Calculated properties

## GeI2Br2 (C2/c)
r2SCAN+rVV10 results
remark: the crystal is unstable
energy to give off solid I: 0.24 eV per I atom